| Formula | Symmetry | Case | Functional | Remark | Result |
|---|---|---|---|---|---|
| aqueous-phase ligand exchange between [TeO(OH)₂(H₂O)] and H₄SiO₄ yielding [Te(H₃SiO₄)(OH)₃] + H₂O | - | ligand, in any protonation state: silicate | LC-ωPBE-D3(BJ)/SMD//B3LYP-D4 with no outer waters | not checked against measurements, and ωB97M-V/SMD's mean absolute error on binding constants is 9.3 log units | log10 of the equilibrium constant at 25 °C 1.0 |
| wurtzite GaN | P63mc | Al on Ga's site next to interstitial Be, charge +2, Cs symmetry, local vibrational mode: the 7th highest of 10 found about its light atoms, in a phonon gap | r2SCAN | further local modes may be missing | share of the mode's kinetic energy (on an N 1.68 Å from the defect's Be) 0.31; share of the mode's kinetic energy (on an N 1.67 Å from the defect's Be, the higher in share of 2 such) 0.30; share of the mode's kinetic energy (on the defect's Be) 0.16; share of the mode's kinetic energy (on a Ga 2.26 Å from the defect's Be, the higher in share of 2 such) 0.05; share of the mode's kinetic energy (on a Ga 2.26 Å from the defect's Be, the lower in share of 2 such) 0.04; share of the mode's kinetic energy (on an N 1.67 Å from the defect's Be, the lower in share of 2 such) 0.04 |
| Cu | No. 225 | tungsten atoms randomly occupying copper lattice sites, 2.9 defects per 100 lattice sites | r²SCAN on PBEsol geometries | - | rough share of the projected density of states at the Fermi level (on Cu) 85 %; rough share of the projected density of states at the Fermi level (on W) 15 % |
| a-ZrO₂-coated a-Al₂O₃ | - | O atom (bonded to 1 Al at 1.86 Å and 2 Zr at 2.09 to 2.14 Å; 0.3 Å from the defect's centre; 0.1 Å into the amorphous ZrO2 from the interface) at an O vacancy (charge +2; 0.1 Å into the amorphous Al2O3 from the interface) in a stack | HSE06 | one small model of the interface; includes a wider rearrangement of the stack; atoms move off their sites; the defect has rebonded away from its first site | intrinsic-atomic-orbital (IAO) charge of O (ground state) -0.84 e |
| bare Cu2O(111) | - | reaction InMe3 → InMe2* + Me* (dissociative adsorption), lateral cell size 1.24 nm² | HSE06-D3(BJ)//r²SCAN+rVV10 | not checked against measurements; a more strongly bound state lies off this path; includes a rearrangement of the surface; the gas binds more strongly elsewhere, from where a barrier would be higher; the reference surface relaxed to a lower form; the surface rearranged as it relaxed | adsorption energy before reaction (negative if bound) -2.14 eV |
| MoP | No. 187 | vacancy-mediated Pt diffusion, Mo-substitutional, in a pair with V_Mo, rich limits at Δμi = 0 or zero vacancy formation energy, whichever is reached first, without other compounds | PBEsol on r²SCAN geometries | the same calculation in r2SCAN missed its lab check; a structure wasn't relaxed in its final electronic state; a saddle isn't fully relaxed; an upper bound; diffusion in real samples may be far faster | activation energy of diffusion with equilibrium vacancies (Mo-rich) 6.08 eV; activation energy of diffusion with equilibrium vacancies (P-rich) 4.55 eV |
| amorphous ZrB₂ with one added In atom | - | initially placed in the largest voids and relaxed, averaged over sites | PBEsol on r²SCAN geometries | not checked against measurements; a learned potential made the glass | solution energy (against bulk In) 1.78 eV |
| loss of the CH₃CH(CH₃)NC(CH₃)NC(CH₃)CH₃ ligand from Ni(CH₃CH(CH₃)NC(CH₃)NC(CH₃)CH₃)* to give Ni* + CH₃CH(CH₃)NC(CH₃)NC(CH₃)CH₃* on the Al termination of Ni₂Al₃(101̄1) | - | - | rev-vdW-DF2 | this method puts whole depositions too far uphill | reaction energy (each species adsorbed separately) -0.12 eV |
| HfSiO4 | I41/amd | Co on Hf's site, charge -2, spin 3/2, about Cs symmetry, nucleus: O with 1 Si at 1.60 Å and 1 Hf at 2.03 Å, 2.33 Å from the atom with the most spin, mean of 2 alike | DD-PBE0 on HSE06 geometries | - | isotropic ¹⁷O hyperfine coupling a -5.84 MHz; axial ¹⁷O hyperfine coupling b (A∥ = a + 2b) -1.80 MHz; quadrupole coupling eQVzz/h of ¹⁷O -3.39 MHz; net spin on the atom (in its Voronoi cell) 0.021 electrons |
| monoclinic Ga₂O₃ | - | F_O–Fe_Ga center, q = +1, S = 5/2, O site (3 Ga neighbors, d_avg = 1.91 Å) and Ga site (6 O neighbors, d_avg = 2.00 Å), point group ~C1 | r²SCAN on HSE06 geometries | - | net spin on all the F atoms 0.04 electrons; net spin on all the Fe atoms 4.20 electrons; net spin on all the Ga atoms 0.04 electrons; net spin on all the O atoms 0.72 electrons |
| reactant-side complex (gas-phase ligand exchange, SnCl₂ + Al(C₂H₅)₃ → Sn(C₂H₅)Cl + Al(C₂H₅)₂Cl) | - | total electron spin 0 | PBE0-D3(BJ)//ωB97X-D3(BJ) | not checked against measurements | enthalpy at 298 K relative to the separated reactants -60.7 kJ/mol |
| Ta₄N₅ | No. 87 | point defect Be_N, lowest-energy inequivalent site, rich limits bounded by the elemental phases or spontaneous vacancy formation, competing compounds not considered | optB86b-vdW on r²SCAN geometries | not checked against measurements | solution energy (Ta-rich, Be from bulk Be) 0.94 eV; solution energy (N-rich, Be from bulk Be) 2.99 eV |
| amorphous In-Zn oxide (In:Zn = 5:1) | - | O atom (bonded to 3 In and 1 Zn; 3.25 Å from the defect) at interstitial H (charge -1; as H on metal; nearest metals Zn at 1.7 Å, In at 2.2 Å, In at 2.4 Å, Zn at 3.1 Å and In at 3.1 Å) | r2SCAN | such values missed their lab check; a learned potential made the glass; usually not the lowest form at this charge; includes a lasting rearrangement of the glass | quadrupole coupling C_Q of ¹⁷O -1.12 MHz; field-gradient asymmetry η 0.85 |
| product complex of the gas-phase protolysis Rh(CH2CHCHCH2)Cp + HCl → Rh(CH2CHCHCH2)Cl + CpH | - | total electron spin 0 | PBE0-D3(BJ)//ωB97X-D3(BJ) | not checked against measurements | enthalpy at 298 K relative to the separated reactants -9.6 kJ/mol |
| rutile TiO₂ codoped with 2 La_Ti and 1 W_Ti per 16 f.u. | - | lowest-energy configuration found, zero stress, space group P1 | PBEsol | not checked against measurements; the rutile cell is partly reconstructed; the rutile cell can't hold a distortion that may lower it | lowest zone-center optical phonon (48-atom cell, no LO-TO splitting) 48 cm-1; highest zone-center optical phonon (48-atom cell, no LO-TO splitting) 911 cm-1 |
| rock-salt PbSe | - | point defect Pdᵢ, under the most favourable growth conditions for the dopant, Δμ_Pd = -0.19 eV relative to the elemental phase | r²SCAN+rVV10 with HSE06 band edges | a lower state may be missing; not checked against measurements | formation energy with Fermi level at valence band top (charge +2) 1.50 eV; formation energy with Fermi level at valence band top (charge 0) 1.01 eV; formation energy with Fermi level in mid gap 1.01 eV |
| reaction CO* → C* + O* on Mo(110) precovered with 2.3 acac per nm² | - | 1.75 nm² cell, acac: acetylacetonate | harmonic transition-state theory on r²SCAN+rVV10//rev-vdW-DF2 | the same calculation in rev-vdW-DF2 missed its lab check on clean surfaces' barriers; the layer has a lower arrangement that the search missed; any barrier to entering the layer is left out | log10 of the reaction probability per collision from the gas (300 °C, if the layer doesn't block it) 0.0 |
| an extra Mn atom in hydrogenated amorphous silicon nitride (SiN:H) with 20% H | - | charge +1, mean over cells' lowest sites | r2SCAN | this method missed its lab check; the glass is a bond-switching model; charge or spin leaves the guest in some cells; the guest binds to a flaw of the glass in some cells | distance from Mn to its nearest atom 1.68 Å |
| elementary reaction SiH₂Cl₂* → SiHCl₂* + H* on the Si-terminated (111) surface of C54-phase TiSi₂ at a preadsorbed I coverage of 5.9 nm⁻² | - | lateral cell area: 1.36 nm² | rev-vdW-DF2 | this method missed its lab check on clean surfaces' barriers; the surface itself rearranges; the layer rearranges into a lower form than its reference; the layer has a lower arrangement that the search missed; counts from the reactant's rearranged layer; the top may be too high, as its layer is in a higher form than the reactant's | activation barrier from the adsorbed reactant 1.18 eV |
| Rh(111) (clean surface) | - | ordered monolayer of the carboxylic acid C13H10O2 (R-COOH → RCOO* + ½ H2, R = biphenyl-4-yl), packing density 3.22 molecules/nm², 1 per supercell | optB88-vdW on rev-vdW-DF2 geometries | not checked against measurements | reaction energy per molecule (from the uncoated surface and the gas, negative if favourable) -1.68 eV |
| reaction Al(C2H5)2(hfac)* → Al(C2H5)(hfac)* + C2H5* on Al/Cu-terminated η2-CuAl(001) (axes b < c < a) | - | hfac: hexafluoroacetylacetonate | RPBE//rev-vdW-DF2 | - | activation barrier from the adsorbed reactant 0.73 eV; energy of the transition state relative to the gas-phase reactant 0.05 eV |
| gas-phase ion-pair formation e⁻ + Te(NH2)(OtBu) → Te(OtBu)⁺ + NH2⁻ + e⁻ | - | - | ωB97M-V//ωB97X-D3(BJ) | not checked against measurements | thermochemical threshold energy at 0 K 9.68 eV |
| HCOOH(ads) → HCOO(ads) + H(ads) on Ru(101̄5) with 1.2 nm⁻² of preadsorbed 2,3-dimethylbutadiene | - | 1.69 nm² cell, dmbd: 2,3-dimethylbutadiene | r²SCAN+rVV10//rev-vdW-DF2 | the same calculation in rev-vdW-DF2 missed its lab check on clean surfaces' barriers; any barrier to entering the layer is left out | energy of the transition state relative to the gas-phase reactant -1.05 eV |
| amorphous In-Ga-Zn oxide (In:Ga:Zn = 1:3:2) | - | Ga atom (bonded to 5 O; 3.38 Å from the defect) at an O vacancy holding one H (charge -1; as H on metal; the missing O was bonded to 2 In, 1 Ga and 1 Zn; nearest metals Ga at 2.1 Å, In at 2.2 Å, Zn at 2.2 Å, In at 2.4 Å and Zn at 3.2 Å) | r2SCAN | such values missed their lab check; a learned potential made the glass; it may ionize in a larger cell; metals trap two of the electrons, and in HSE06 such forms are almost never as stable as charge +1 | quadrupole coupling C_Q of ⁷¹Ga 12.7 MHz; field-gradient asymmetry η 0.14 |
| MgZnSe2 | P-4m2 | Ni on Mg's site, an ordered alloy | HSE06 | this method missed its lab check | lowest stable charge -1 e |
| 4H-SiC | P63mc | interstitial Zn, 4H polytype, neutral, 1e20 defects/cm³ | PBEsol (partly with r²SCAN force constants) + T-matrix and Boltzmann transport | the same calculation in r2SCAN missed its lab check; from a small supercell, whose images affect the defect strongly | mean phonon-defect scattering rate from the force-constant change alone (2 THz) 0.12 ns⁻¹; mean phonon-defect scattering rate from the force-constant change alone (3 THz) 0.67 ns⁻¹; mean phonon-defect scattering rate from the force-constant change alone (4 THz) 2.7 ns⁻¹; mean phonon-defect scattering rate from the force-constant change alone (6 THz) 34 ns⁻¹; mean phonon-defect scattering rate from the force-constant change alone (8 THz) 140 ns⁻¹; mean phonon-defect scattering rate from the force-constant change alone (12 THz) 130 ns⁻¹ |
| gaseous AlCl2(OEt) | - | name: dichloro(ethoxo)aluminium | binary-encounter-Bethe (BEB) theory on G0W0 levels//ωB97X-D3(BJ) | not checked against measurements | electron energy at the peak of the ionization cross section 73 eV |
| β-Si₃N₄ | - | point defect Ptᵢ, charge-neutral | PBEsol | - | distance from Pt to N (the 3 nearest N) 2.36 Å; stretching force constant between Pt and N (the 3 nearest N) 1.5 eV/Å² |
| amorphous 5:1:3 indium-gallium-zinc oxide | - | O atom (of a hydroxyl; neighbours In at 2.11 Å (which has 6 O), Zn at 2.13 Å (5 O); H at 1.008 Å; 1.01 Å from the defect) at interstitial H (charge +1; as a hydroxyl; nearest metals In at 2.5 Å, In at 2.6 Å, Zn at 2.6 Å, In at 2.7 Å and Zn at 2.7 Å), 1 eV broadening, energies calibrated against the measured ZnO peak | r²SCAN with a full core hole | such values missed their lab check; a learned potential made the glass | onset of the O K-edge absorption (where the cross-section reaches 0.25 Mb) 532.98 eV; centroid of the O K-edge absorption (over 528 to 548 eV) 539.36 eV; peak energy of the O K-edge absorption (1st of 4 peaks) 534.5 eV; peak energy of the O K-edge absorption (2nd of 4 peaks) 536.1 eV; peak energy of the O K-edge absorption (3rd of 4 peaks) 538.6 eV; peak energy of the O K-edge absorption (4th of 4 peaks) 540.2 eV |
| a-In-Ga-O (cation ratio In:Ga = 2:1) | - | Ga atom (bonded to 5 O at 1.85 to 2.24 Å), defect-free quenched configuration #5 | HSE06 on r²SCAN geometries | such values missed their lab check; a learned potential made the glass | quadrupole coupling C_Q of ⁷¹Ga 17.5 MHz |
| dissociation of adsorbed CH₃CCH into adsorbed CH₃CC and H on the Al/Ru-terminated RuAl(110) surface | - | - | rev-vdW-DF2 | not checked against measurements | reaction energy (each species adsorbed separately) 0.25 eV |
| cation-codoped polar orthorhombic Hf₀.₅Zr₀.₅O₂ containing Ge (6.25% of cation sites) and Ti (6.25% of cation sites) | - | zero stress, one Hf₁₄Zr₁₄Ge₂Ti₂O₆₄ SQS supercell, best unconstrained minimum-energy path found for switching 32 f.u. | HSE06 on r²SCAN+rVV10 geometries | the saddle is unconfirmed | calculated band gap (at the transition state) 4.84 eV |